(010) facet of YF3, reaction Y(acac)2* + F* → Y vacancy + YF(acac)2(g) at a top Y atom (originally bonded to 8 F), A = 1.66 nm² per surface cell; ωB97M-V//r²SCAN+rVV10 (remark: not checked against measurements; a state may be metastable); desorption energy of the etch product 5.56 eV
(10-14) facet of MgCl2, reaction MgI* + Cl* → Mg vacancy + MgClI(g) at a top Mg atom (originally bonded to 5 Cl), A = 1.56 nm² per surface cell; HSE06-D3(BJ)//r²SCAN+rVV10 (remark: not checked against measurements); desorption energy of the etch product 3.40 eV
Al2O3(0001) (α phase, bare surface), reaction AlCl3(PMe3)* + 3 H* (on O) → Al vacancy holding 3 H + AlCl3(PMe3)(g) at a top Al atom (originally bonded to 3 O), A = 1.37 nm² per surface cell; ωB97M-V//r²SCAN+rVV10 (remark: not checked against measurements; a state may be metastable); desorption energy of the etch product 2.94 eV
(111) facet of SrF2, reaction Sr(OCH3)* + F* → Sr vacancy + SrF(OCH3)(g) at a top Sr atom (originally bonded to 7 F), A = 1.29 nm² per surface cell; ωB97M-V//r²SCAN+rVV10 (remark: not checked against measurements); desorption energy of the etch product 6.70 eV
chlorinated monoclinic HfO2(-111) surface at a Cl coverage of 9.2 nm⁻², reaction Hf(NMe3)2* + 4 Cl* → Hf vacancy + HfCl4(NMe3)2(g) at a top Hf atom (originally bonded to 4 O and 3 Cl), A = 1.31 nm² per surface cell; ωB97M-V//r²SCAN+rVV10 (remark: not checked against measurements; a state may be metastable; includes the strain of a crowded layer; may include a rearrangement of the surface); desorption energy of the etch product 1.76 eV
β-ZrF4(100) slab, reaction ZrCl2* + 2 F* → Zr vacancy + ZrF2Cl2(g) at a top Zr atom (originally bonded to 6 F), A = 1.54 nm² per surface cell; r²SCAN+rVV10 (remark: not checked against measurements); desorption energy of the etch product 3.25 eV
(0001) facet of LaF3, reaction La(OCH3)* + 2 F* → La vacancy + LaF2(OCH3)(g) at a top La atom (originally bonded to 9 F), A = 1.33 nm² per surface cell; ωB97M-V//r²SCAN+rVV10 (remark: not checked against measurements); desorption energy of the etch product 6.62 eV
fluorinated β-Ga2O3(010), with 11.6 F per nm², reaction Ga(CH3CN)* + 3 F* → Ga vacancy + GaF3(CH3CN)(g) at a top Ga atom (originally bonded to 3 F and 2 O), 1.37 nm² cell; ωB97M-V//r²SCAN+rVV10 (remark: not checked against measurements; the surface is metastable, as it has a lower form); desorption energy of the etch product 5.19 eV
amorphous ZrF4, reaction Zr(CH3)3* + F* → Zr vacancy + ZrF(CH3)3(g) at a top Zr atom (originally bonded to 6 F), A = 1.39 nm² per surface cell; RPBE//r²SCAN+rVV10 (remark: not checked against measurements; one site of one small amorphous model); desorption energy of the etch product 0.62 eV
(111) facet of CaF2, reaction Ca* + 2 F* → Ca vacancy + CaF2(g) at a top Ca atom (originally bonded to 7 F), A = 1.52 nm² per surface cell; ωB97M-V//r²SCAN+rVV10 (remark: not checked against measurements); desorption energy of the etch product 6.66 eV
GaF3(01-12) + 1 GaF3 unit, reaction Ga(CH3)* + 2 F* → GaF2(CH3)(g) at the added Ga atom (originally bonded to 6 F), A = 2.01 nm² per surface cell; rev-vdW-DF2//r²SCAN+rVV10 (remark: not checked against measurements); desorption energy of the etch product 2.26 eV
(10-14) facet of FeCl2, reaction Fe(CO)* + 2 Cl* → Fe vacancy + FeCl2(CO)(g) at a top Fe atom (originally bonded to 5 Cl), A = 1.50 nm² per surface cell; HSE06-D3(BJ)//r²SCAN+rVV10 (remark: not checked against measurements; another spin state is close in energy; includes a rearrangement of the surface; the vacancy's form may be peculiar to r2SCAN+rVV10); desorption energy of the etch product 3.37 eV
δ-ZnCl2(100), reaction Zn* + 2 Cl* → Zn vacancy + ZnCl2(g) at a top Zn atom (originally bonded to 4 Cl), 1.82 nm² cell; rev-vdW-DF2//r²SCAN+rVV10 (remark: not checked against measurements); desorption energy of the etch product 2.22 eV
Cu(111) surface with an adatom, reaction CuCl2(py)* → CuCl2(py)(g) (py = pyridine) at the added Cu atom (originally bonded to 3 Cu), A = 1.37 nm² per surface cell; r²SCAN+rVV10 (remark: not checked against measurements; a state may be metastable); desorption energy of the etch product 3.32 eV
amorphous AlF3, reaction Al(C2H5)3* → Al vacancy + Al(C2H5)3(g) at a top Al atom (originally bonded to 5 F), A = 1.39 nm² per surface cell; r²SCAN+rVV10 (remark: not checked against measurements; a state may be metastable; one site of one small amorphous model); desorption energy of the etch product 2.25 eV
(01-12) facet of InF3, reaction In(HCOO)2* + F* → In vacancy + InF(HCOO)2(g) at a top In atom (originally bonded to 6 F), A = 1.17 nm² per surface cell; RPBE//r²SCAN+rVV10 (remark: not checked against measurements; a state may be metastable); desorption energy of the etch product 2.53 eV
amorphous HfF4, reaction Hf(HCOO)* + 3 F* → Hf vacancy + HfF3(HCOO)(g) at a top Hf atom (originally bonded to 6 F), 1.39 nm² cell; ωB97M-V//r²SCAN+rVV10 (remark: not checked against measurements; one site of one small amorphous model); desorption energy of the etch product 3.62 eV
surface-fluorinated monoclinic ZrO2(-111) (F coverage: 18.0 atoms/nm²), reaction Zr(HCOO)3* + F* → Zr vacancy + ZrF(HCOO)3(g) at a top Zr atom (originally bonded to already come out onto the surface, 6.4 Å from its site, and has 6 F), rebuilt surface structure, A_cell = 1.33 nm²; r²SCAN+rVV10 (remark: not checked against measurements; includes a rearrangement of the surface; the surface has many rebuilt forms, and lower ones may exist; the surface is metastable, as it has a lower form); desorption energy of the etch product 3.80 eV
Co(0001) with an adatom, reaction CoCl2(CO)* → CoCl2(CO)(g) at the added Co atom (originally bonded to 3 Co), 1.31 nm² cell; r²SCAN+rVV10 (remark: not checked against measurements; a state may be metastable; another spin state is close in energy); desorption energy of the etch product 4.26 eV
unmodified (10-10) surface of B4-type (wurtzite) ZnO, reaction ZnCl2(TMEDA)* + 2 H* (on O) → Zn vacancy holding 2 H + ZnCl2(TMEDA)(g) (TMEDA = tetramethylethylenediamine) at a top Zn atom (originally bonded to 3 O), A = 1.34 nm² per surface cell; ωB97M-V//r²SCAN+rVV10 (remark: not checked against measurements; a state may be metastable); desorption energy of the etch product 3.03 eV
fluorinated bixbyite In2O3(111), with 3.4 F per nm², reaction In(CH3)3* → In vacancy + In(CH3)3(g) at a top In atom (originally bonded to 3 O and 3 F), 1.78 nm² cell; ωB97M-V//r²SCAN+rVV10 (remark: not checked against measurements; a state may be metastable); desorption energy of the etch product 1.42 eV
Ru(0001) surface with an adatom, reaction Ru(hfac)3* → Ru(hfac)3(g) at the added Ru atom (originally bonded to 3 Ru), A = 1.57 nm² per surface cell; RPBE//r²SCAN+rVV10 (remark: not checked against measurements; crowded by its periodic images; its electronic state is in doubt); desorption energy of the etch product -1.13 eV
5-coordinated surface site of ScF3 (100), reaction Sc(py)2* + 3 F* → Sc vacancy + ScF3(py)2(g) (py = pyridine) at a top Sc atom (originally bonded to 5 F), A = 1.62 nm² per surface cell; rev-vdW-DF2//r²SCAN+rVV10 (remark: not checked against measurements; a state may be metastable; the vacancy's form may be peculiar to r2SCAN+rVV10); desorption energy of the etch product 4.42 eV
NiCl2(10-14), reaction Ni(SCH3)2* → Ni vacancy + Ni(SCH3)2(g) at a top Ni atom (originally bonded to 5 Cl), 1.44 nm² cell; HSE06-D3(BJ)//r²SCAN+rVV10 (remark: not checked against measurements; another spin state is close in energy); desorption energy of the etch product 4.03 eV
CuCl2(001), reaction Cu(CH3CN)2* + 2 Cl* → Cu vacancy + CuCl2(CH3CN)2(g) at a top Cu atom (originally bonded to 4 Cl), 1.67 nm² cell; RPBE//r²SCAN+rVV10 (remark: not checked against measurements; a lower magnetic state may exist; a state may be metastable; its electronic state is in doubt); desorption energy of the etch product 0.17 eV
LaCl3(10-10), reaction LaH3* → La vacancy + LaH3(g) at a top La atom (originally bonded to 8 Cl), 1.96 nm² cell; rev-vdW-DF2//r²SCAN+rVV10 (remark: not checked against measurements); desorption energy of the etch product 5.22 eV
Sc2O3 (bixbyite), (111) surface, no adsorbates, reaction Sc(HCOO)3* + 3 H* (on O) → Sc vacancy holding 3 H + Sc(HCOO)3(g) at a top Sc atom (originally bonded to 5 O), A = 1.67 nm² per surface cell; RPBE//r²SCAN+rVV10 (remark: not checked against measurements; a state may be metastable; the last uptake includes an O atom's return to its site); desorption energy of the etch product 2.55 eV